First-principles data

According to r2SCAN+rVV10, the (20-1) facet of Nb2PtTe6 in C2/m, No. 12 has a specific surface energy of 0.20 J/m2.
At the LDA level, Hf2Si in I4/mcm, No. 140 shows a ρ_calc of 12.05 g/cc, an energy relative to competing phases of -63 meV atom⁻¹ and a DOS at the Fermi level of 0.41 per eV per atom. Experimentally, it has a density of 11.7 g/cm³ (tetragonal, calculated from lattice constants).
At the r2SCAN level, the (110) facet of β-O7V2Zn2 shows a non-dissociative H2 adsorption energy with the r2SCAN functional of -0.09 eV.
At the r2SCAN level, the (001) facet of AsSiZr4 in Pmc2_1, No. 26 shows a specific surface energy of 1.71 J/m2.
At the r2SCAN+U level, a neutral chromium vacancy in CrFe3O16V4 in C2, No. 5 (Cr-rich) shows a formation energy of 8.63 eV.
According to r2SCAN, the (111) surface of UNi4Pt in F-43m (remark: on the Pt side of (111), with the saddle 0.36 eV below the gas) has a ΔE‡_diss from H2O(g) (r²SCAN) of 0.00 eV.
According to r2SCAN, the (100) facet of BBaBiS4 in C2/m, No. 12 has a specific surface energy of 0.14 J/m2.
According to r2SCAN+rVV10, TlGaSe2 in I4/mcm has a bulk modulus K of 35 GPa.